Simulation summary

| crystal | space group | case | method | result |
|---|---|---|---|---|
| BiLa₄AsSb₂ | No. 10 | - | DFT (PBEsol) | mean atomic volume 32.7 Å3/atom |
| PtTi₂Si₂ | No. 71 | - | DFT (PBEsol) | mean atomic volume 14.7 Å3/atom |
| AuO₂F₆ | No. 2 | at 1 GPa | HSE06+D3(BJ) | minimum optical phonon frequency ω_min at the Γ point (imaginary modes negative) 67.19 cm^-1 |
| AgY₂Cd | No. 123 | +2.4% biaxial strain in the (001) plane | r2SCAN meta-GGA | minimum optical phonon frequency ω_min at the Γ point (imaginary modes negative) 71.66 cm^-1 |